DFT results

Zr3Ti5Si8 in Pm
functional: PBEsol
DOS within ~0.4 eV of EF: 0.377 states/eV per atom

orthorhombic BaGe6 in Cmcm, #63
functional: vdW-DF2
DOS within ~0.4 eV of EF: 0.270 states/eV per atom

TiSn2NbSe8 in P3m1, -2% biaxial strain in the (0001) plane
functional: r2SCAN+rVV10
DOS within ~0.4 eV of EF: 0.265 states/eV per atom
E_strain: 9.191 meV/atom
average in-plane stress (tensile positive): -3.129 GPa

Au3SbO4 in P-43n
functional: LDA
DOS within ~0.4 eV of EF: 0.505 states/eV per atom